Crystal & Space group & System & Theory & Remark & Result \\
\hline
NbMo2 & I4/mmm & (110) surface, 13.4 Å film & MVS & - & electronic density of states near the Fermi level (within about 0.2 eV) 0.639 states/eV per atom \\
VNi2Ga & P4/mmm & (110) surface, 7.4 Å film & r2SCAN meta-GGA & - & electronic density of states near the Fermi level (within about 0.2 eV) 0.760 states/eV per atom \\
(110)-oriented Ni4Sc5Mg surface & P4/mmm, No. 123 & 6.7 Å thick layer & HISS & doubtful & electronic density of states near the Fermi level (within about 0.2 eV) 0.483 states/eV per atom \\
(010)-oriented Zn6Cu5Pd surface & Cmmm, No. 65 & 17.2 Å thick layer & r²SCAN+D3(BJ) & - & electronic density of states near the Fermi level (within about 0.2 eV) 0.298 states/eV per atom \\
SrGa2Al & Pnma & (110) surface, 9.1 Å film & r2SCAN meta-GGA & - & electronic density of states near the Fermi level (within about 0.2 eV) 0.411 states/eV per atom \\
(10-10)-oriented GaIn2Mg3Ca3 surface & P-62m, No. 189 & 6.9 Å thick layer & HSE06 hybrid DFT & doubtful & electronic density of states near the Fermi level (within about 0.2 eV) 0.659 states/eV per atom \\
Mg6MnGa2 & - & (10-10) film, about 14 Å thick (on the ordered crystal's own axes), with Al for the outermost Ga & r2SCAN meta-GGA & - & electronic density of states near the Fermi level (within about 0.2 eV) 0.488 states/eV per atom; spin polarisation near the Fermi level -25.39 %; largest on-site spin moment 3.894 μB \\
(10-10)-oriented Zn5Au surface & P-62m, No. 189 & 8.2 Å thick layer & vdW-DF2 & doubtful & electronic density of states near the Fermi level (within about 0.2 eV) 0.385 states/eV per atom \\
(100)-oriented VNbN2 surface & Imm2, No. 44 & 7.1 Å thick layer & DFT (PBEsol) & - & electronic density of states near the Fermi level (within about 0.2 eV) 0.379 states/eV per atom; spin polarisation near the Fermi level 22.51 % \\
(101)-oriented V5S4 surface & I4/m, No. 87 & 5.9 Å thick layer & HSE06 hybrid DFT & - & electronic density of states near the Fermi level (within about 0.2 eV) 0.336 states/eV per atom \\
MgZrPd2 & Fm-3m & (110) surface, 9.2 Å film & r2SCAN meta-GGA & doubtful & electronic density of states near the Fermi level (within about 0.2 eV) 0.647 states/eV per atom \\
Ru2RhCoAl4 & R3m & (11-20) surface, 10.4 Å film & HSE06 hybrid DFT & - & electronic density of states near the Fermi level (within about 0.2 eV) 0.281 states/eV per atom \\
LaIr2GeSi & I4mm & (100) surface, 8.3 Å film & r2SCAN meta-GGA & - & electronic density of states near the Fermi level (within about 0.2 eV) 0.411 states/eV per atom \\
MgY2S3 & I4/mmm & (001) surface, 8.2 Å film & r2SCAN meta-GGA & - & electronic density of states near the Fermi level (within about 0.2 eV) 0.529 states/eV per atom \\
SnTi3C & P4/mbm, No. 127 & - & r²SCAN+SOC & - & electronic density of states near the Fermi level (within about 0.2 eV) 0.888 states/eV per atom \\
Sc4GaC2Bi & P-6m2, No. 187 & - & DFT (PBEsol) & - & electronic density of states near the Fermi level (within about 0.2 eV) 0.394 states/eV per atom; G_VRH 58.08 GPa; aggregate Young's modulus Y (VRH) 144.9 GPa; elastic modulus C11 192.0 GPa; elastic modulus C12 66.83 GPa; elastic modulus C13 44.80 GPa \\
PdRhBaSb2 & - & (100) film, thickness: approx. 9 Å, indexing: ordered cell, substitution: Ir for outermost Rh & DFT (PBEsol) & - & electronic density of states near the Fermi level (within about 0.2 eV) 0.686 states/eV per atom \\
(010)-oriented cementite-type Cr3C surface & - & 13.2 Å thick layer & HSE06 hybrid DFT & - & electronic density of states near the Fermi level (within about 0.2 eV) 0.556 states/eV per atom \\
Ta8Rh & I4/mmm & (100) surface, 9.7 Å film & HSEsol & - & electronic density of states near the Fermi level (within about 0.2 eV) 0.680 states/eV per atom \\
(100)-oriented ZrCuP2 surface & P4/nmm, No. 129 & 8.9 Å thick layer & r2SCAN meta-GGA & doubtful & electronic density of states near the Fermi level (within about 0.2 eV) 0.354 states/eV per atom \\
(100)-oriented CuPt2 surface & Cmcm, No. 63 & 5.6 Å thick layer & r²SCAN+SOC & - & electronic density of states near the Fermi level (within about 0.2 eV) 1.179 states/eV per atom \\
ScIrAl2 & Cmcm & (001) surface, 14.0 Å film & HSE06 hybrid DFT & - & electronic density of states near the Fermi level (within about 0.2 eV) 0.412 states/eV per atom \\
PdAu3In3Sn3 & P3m1 & (11-20) surface, 4.4 Å film & r2SCAN meta-GGA & - & electronic density of states near the Fermi level (within about 0.2 eV) 0.516 states/eV per atom \\
(100)-oriented Ga2InAuLa surface & Imm2, No. 44 & 6.5 Å thick layer & DFT-LDA & - & electronic density of states near the Fermi level (within about 0.2 eV) 0.609 states/eV per atom \\